{"compound": "InMoO6", "space_group": "P-1", "method": "r²SCAN+rVV10", "calculated density [g/cc]": 4.36, "energy above the convex hull of competing phases [meV/atom]": 52, "E_coh [eV/atom]": 4.82}
{"compound": "KBaBi2CrTc3O12", "space_group": "R3", "method": "r2SCAN", "site magnetic moment (max.) [μB]": 2.30, "volume magnetization μ0M [T]": 0.00, "magnetic energy difference ΔE = E_other − EFM (lowest-energy other order) [meV per magnetic atom]": -173}
{"compound": "ZrC2O5", "space_group": "P-1", "method": "r²SCAN+rVV10", "atomic volume [Å³ per atom]": 12.2}
{"compound": "inverse Heusler Mn2CoSi", "method": "r2SCAN", "magnetic moment per atom [Bohr magnetons per atom]": 0.75}
{"compound": "LiYZrON2", "space_group": "Imm2", "method": "r²SCAN+rVV10", "ΔHf [eV/atom]": -2.24}
{"compound": "MnTcF6", "space_group": "P2/c", "method": "r²SCAN+U", "calculated density [g/cc]": 4.04, "energy above the convex hull of competing phases [meV/atom]": 23}
{"compound": "NaCoO2", "space_group": "Pna21", "method": "HSE06", "magnetic moment per atom [Bohr magnetons per atom]": 0.00}
{"compound": "Sr2InSbO6", "space_group": "P21/c", "method": "r2SCAN", "atomic volume [Å³ per atom]": 13.4}